PET-OMat-S (machine-learned potential) predicts that BiLiSe2 (R-3m, No. 166) has an atomic volume of 24.6 Å3/atom.
MACE-MPA-0+D3(BJ) (machine-learned potential) gives BiNa2O4Sb (C2, No. 5) (C2-ordered, unlike-pair fraction 67%) a ΔH_f of -1.66 eV per atom.
DFT (PBEsol) predicts that YAgTe2 (P-421m) (remark: doubtful) has a static dielectric constant ε_0 of 19.1.
MACE-MPA-0 (machine-learned potential) predicts that NbMoPt4Si6 (Pm) has a bulk modulus K of 184 GPa.
DFT-LDA predicts that γ-nickel has a mean density of states in a window of roughly ±0.2 eV centred on E_F of 1.692 states/eV per atom, a mean Fermi speed of 2.802 10⁵ m/s, a spin polarisation in the vicinity of the Fermi level of -78.57 % and a highest spin magnetic moment among all atomic sites of 0.629 μB. Measurements on it find an ordered moment of 0.6 μB (fcc, for Ni, 0 K, neutron diffraction).
r2SCAN meta-GGA predicts that chromium niobate (I-4m2, No. 119) (+1% equibiaxial strain in (001)) has a length of lattice vector a of 3.938 Å, a lattice constant c of 9.372 Å, a crystallographic density D_x of 4.773 g/cc, a mean NN distance of 1.982 Å, a shortest Cr–neighbor distance in the first coordination shell of 1.999 Å and a distance from chromium to the furthest atom in its first coordination sphere of 2.005 Å.
MACE-MPA-0 (machine-learned potential) predicts that C2HfW (P4/mmm, No. 123) (using the HfNbC2 cell parameters) has a Hill shear modulus of 176.8 GPa, a Young's modulus E in the Hill approximation of 432.8 GPa, a C11 of 513.9 GPa, a C12 of 166.0 GPa, a C13 of 122.2 GPa and a C33 of 504.2 GPa.
r2SCAN meta-GGA predicts that PbSi2 (P3m1) (on the lattice of SnSi2) has a mean NN distance of 2.435 Å and a ⟨d_NN⟩ (Pb site, 4-fold coordination) of 2.615 Å.